DFT results

tetragonal Al₁₆Pt₃Sc₄ (space group P4/mmm, no. 123) | r²SCAN | imaginary part of the interband dielectric function at 3 eV: 18 | imaginary part of the interband dielectric function at 5 eV: 8.9
cubic Al₂IrNTi₃ (space group Fd-3m, no. 227) | r²SCAN | imaginary part of the interband dielectric function at 3 eV: 12 | imaginary part of the interband dielectric function at 5 eV: 9.8
cubic Au₂CaSb (space group Fm-3m, no. 225) | r²SCAN | imaginary part of the interband dielectric function at 0.5 eV: 36 | imaginary part of the interband dielectric function at 0.75 eV: 24 | imaginary part of the interband dielectric function at 1 eV: 28 | imaginary part of the interband dielectric function at 1.25 eV: 35 | imaginary part of the interband dielectric function at 1.5 eV: 27 | imaginary part of the interband dielectric function at 2 eV: 12
tetragonal Bi₃In₁₂Zn (space group P4/mmm, no. 123) | r²SCAN | imaginary part of the interband dielectric function at 3 eV: 9.0 | imaginary part of the interband dielectric function at 5 eV: 1.5
rhombohedral Al₂Cu₃Mg₂ (space group R-3m, no. 166) | r²SCAN | imaginary part of the interband dielectric function at 0.5 eV: 47 | imaginary part of the interband dielectric function at 0.75 eV: 27 | imaginary part of the interband dielectric function at 1 eV: 10 | imaginary part of the interband dielectric function at 1.25 eV: 5.8 | imaginary part of the interband dielectric function at 1.5 eV: 5.3 | imaginary part of the interband dielectric function at 2 eV: 9.8
Ca2PdAs (space group P21/m) | r²SCAN | imaginary part of the interband dielectric function at 3 eV: 9.0 | imaginary part of the interband dielectric function at 5 eV: 5.0
trigonal Co₂Ir₂Rh (space group P-3m1, no. 164) | r²SCAN | imaginary part of the interband dielectric function at 0.5 eV: 138 | imaginary part of the interband dielectric function at 0.75 eV: 106 | imaginary part of the interband dielectric function at 1 eV: 71 | imaginary part of the interband dielectric function at 1.25 eV: 69 | imaginary part of the interband dielectric function at 1.5 eV: 57 | imaginary part of the interband dielectric function at 2 eV: 31
hexagonal As₄CaRh₆ (space group P-6m2, no. 187) | r²SCAN | imaginary part of the interband dielectric function at 3 eV: 14 | imaginary part of the interband dielectric function at 5 eV: 8.2
Ga3Al (space group I4/mmm) | r²SCAN | imaginary part of the interband dielectric function at 0.5 eV: 165 | imaginary part of the interband dielectric function at 0.75 eV: 99 | imaginary part of the interband dielectric function at 1 eV: 78 | imaginary part of the interband dielectric function at 1.25 eV: 54 | imaginary part of the interband dielectric function at 1.5 eV: 43 | imaginary part of the interband dielectric function at 2 eV: 15
ScMgPd4Ga2 (space group R-3m) | r²SCAN | imaginary part of the interband dielectric function at 3 eV: 9.6 | imaginary part of the interband dielectric function at 5 eV: 8.8
Ba2Au3GaSb4 (space group P-4m2) | r2SCAN+rVV10 | imaginary part of the interband dielectric function at 3 eV: 15 | imaginary part of the interband dielectric function at 5 eV: 6.6
hexagonal AlCuTi (space group P-62m, no. 189) | r²SCAN | imaginary part of the interband dielectric function at 0.5 eV: 40 | imaginary part of the interband dielectric function at 0.75 eV: 27 | imaginary part of the interband dielectric function at 1 eV: 34 | imaginary part of the interband dielectric function at 1.25 eV: 41 | imaginary part of the interband dielectric function at 1.5 eV: 26 | imaginary part of the interband dielectric function at 2 eV: 22
cubic GaPdScZn (space group F-43m, no. 216) | r²SCAN | imaginary part of the interband dielectric function at 0.5 eV: 21 | imaginary part of the interband dielectric function at 0.75 eV: 17 | imaginary part of the interband dielectric function at 1 eV: 14 | imaginary part of the interband dielectric function at 1.25 eV: 30 | imaginary part of the interband dielectric function at 1.5 eV: 46 | imaginary part of the interband dielectric function at 2 eV: 16
cubic FeRhSnTi (space group F-43m, no. 216) | r²SCAN | imaginary part of the interband dielectric function at 0.5 eV: 51 | imaginary part of the interband dielectric function at 0.75 eV: 35 | imaginary part of the interband dielectric function at 1 eV: 23 | imaginary part of the interband dielectric function at 1.25 eV: 23 | imaginary part of the interband dielectric function at 1.5 eV: 26 | imaginary part of the interband dielectric function at 2 eV: 16
MgGa12Al6 (space group R-3m) | r²SCAN | imaginary part of the interband dielectric function at 0.5 eV: 312 | imaginary part of the interband dielectric function at 0.75 eV: 152 | imaginary part of the interband dielectric function at 1 eV: 94 | imaginary part of the interband dielectric function at 1.25 eV: 61 | imaginary part of the interband dielectric function at 1.5 eV: 42 | imaginary part of the interband dielectric function at 2 eV: 25
trigonal GaLa₂Pd₄Sn (space group P-3m1, no. 164) | r²SCAN | imaginary part of the interband dielectric function at 0.5 eV: 83 | imaginary part of the interband dielectric function at 0.75 eV: 33 | imaginary part of the interband dielectric function at 1 eV: 19 | imaginary part of the interband dielectric function at 1.25 eV: 10 | imaginary part of the interband dielectric function at 1.5 eV: 8.2 | imaginary part of the interband dielectric function at 2 eV: 7.1
cubic CaLa₃N (space group Pm-3m, no. 221) | r2SCAN+rVV10 | imaginary part of the interband dielectric function at 3 eV: 7.3 | imaginary part of the interband dielectric function at 5 eV: 3.0
tetragonal ordered YIn₀.₈Ga₀.₂ (space group P4/mmm, no. 123) | r²SCAN | imaginary part of the interband dielectric function at 3 eV: 12 | imaginary part of the interband dielectric function at 5 eV: 5.7
orthorhombic La₂Pd₂Si (space group Immm, no. 71) | r²SCAN | imaginary part of the interband dielectric function at 0.5 eV: 49 | imaginary part of the interband dielectric function at 0.75 eV: 31 | imaginary part of the interband dielectric function at 1 eV: 25 | imaginary part of the interband dielectric function at 1.25 eV: 23 | imaginary part of the interband dielectric function at 1.5 eV: 24 | imaginary part of the interband dielectric function at 2 eV: 19
triclinic BiCdSb (space group P1, no. 1) | r2SCAN+rVV10 | imaginary part of the interband dielectric function at 3 eV: 11 | imaginary part of the interband dielectric function at 5 eV: 4.1
tetragonal MnMoPt₂ (space group P4/mmm, no. 123) | r²SCAN | imaginary part of the interband dielectric function at 0.5 eV: 42 | imaginary part of the interband dielectric function at 0.75 eV: 49 | imaginary part of the interband dielectric function at 1 eV: 59 | imaginary part of the interband dielectric function at 1.25 eV: 56 | imaginary part of the interband dielectric function at 1.5 eV: 47 | imaginary part of the interband dielectric function at 2 eV: 33
tetragonal Al₆BaNi (space group P4/mmm, no. 123) | r²SCAN | imaginary part of the interband dielectric function at 3 eV: 22 | imaginary part of the interband dielectric function at 5 eV: 5.7
tetragonal Al₂HfRu₃ (space group P4/mmm, no. 123) | r²SCAN | imaginary part of the interband dielectric function at 0.5 eV: 29 | imaginary part of the interband dielectric function at 0.75 eV: 16 | imaginary part of the interband dielectric function at 1 eV: 11 | imaginary part of the interband dielectric function at 1.25 eV: 7.2 | imaginary part of the interband dielectric function at 1.5 eV: 6.3 | imaginary part of the interband dielectric function at 2 eV: 11
tetragonal LaPdRhSn₂ (space group P4/nmm, no. 129) | r²SCAN | imaginary part of the interband dielectric function at 0.5 eV: 57 | imaginary part of the interband dielectric function at 0.75 eV: 38 | imaginary part of the interband dielectric function at 1 eV: 24 | imaginary part of the interband dielectric function at 1.25 eV: 21 | imaginary part of the interband dielectric function at 1.5 eV: 21 | imaginary part of the interband dielectric function at 2 eV: 16
TiNbSi2As2 (space group P4mm) | r²SCAN | imaginary part of the interband dielectric function at 3 eV: 25 | imaginary part of the interband dielectric function at 5 eV: 15
tetragonal GaPt₅Sc (space group P4/mmm, no. 123) | r²SCAN | imaginary part of the interband dielectric function at 3 eV: 22 | imaginary part of the interband dielectric function at 5 eV: 8.5
Hf4NbC5 (space group I4/m) | r²SCAN | imaginary part of the interband dielectric function at 0.5 eV: 15 | imaginary part of the interband dielectric function at 0.75 eV: 11 | imaginary part of the interband dielectric function at 1 eV: 8.4 | imaginary part of the interband dielectric function at 1.25 eV: 7.9 | imaginary part of the interband dielectric function at 1.5 eV: 8.4 | imaginary part of the interband dielectric function at 2 eV: 13
HfPd6Ga (space group P4/mmm) | r²SCAN | imaginary part of the interband dielectric function at 0.5 eV: 21 | imaginary part of the interband dielectric function at 0.75 eV: 22 | imaginary part of the interband dielectric function at 1 eV: 23 | imaginary part of the interband dielectric function at 1.25 eV: 28 | imaginary part of the interband dielectric function at 1.5 eV: 28 | imaginary part of the interband dielectric function at 2 eV: 30
cubic Cu₆LuO₈ (space group Fm-3m, no. 225) | r²SCAN | imaginary part of the interband dielectric function at 3 eV: 4.3 | imaginary part of the interband dielectric function at 5 eV: 2.6
rhombohedral CaIn₄Pd₂Rh (space group R-3m, no. 166) | r²SCAN | imaginary part of the interband dielectric function at 3 eV: 8.0 | imaginary part of the interband dielectric function at 5 eV: 6.5
tetragonal B₂Fe₅Ti₂W (space group P4/mbm, no. 127) | r²SCAN | imaginary part of the interband dielectric function at 0.5 eV: 3.6 | imaginary part of the interband dielectric function at 0.75 eV: 8.2 | imaginary part of the interband dielectric function at 1 eV: 16 | imaginary part of the interband dielectric function at 1.25 eV: 35 | imaginary part of the interband dielectric function at 1.5 eV: 40 | imaginary part of the interband dielectric function at 2 eV: 40
SrZn4 (space group Cmcm) | r²SCAN | imaginary part of the interband dielectric function at 3 eV: 5.6 | imaginary part of the interband dielectric function at 5 eV: 4.0